{"formula": "orthorhombic HfTiIr4Ga2", "sg": "No. 65", "xc": "DFT-r2SCAN", "V/N [Å^3/atom]": 15.0}
{"formula": "monoclinic LaCoC2", "sg": "No. 9", "xc": "r²SCAN+rVV10", "V/N [Å^3/atom]": 13.4}
{"formula": "Zr4SnC2Sb", "sg": "P-6m2", "case": "(11-20) surface, 6.7 Å film", "xc": "DFT-HSE06", "electron work function [eV]": 3.35}
{"formula": "Co2Ni", "sg": "I4/mmm", "case": "(110) surface, 3.4 Å film", "xc": "PET-OMat-S (machine-learned potential)", "γ_surf [J m-2]": 2.46}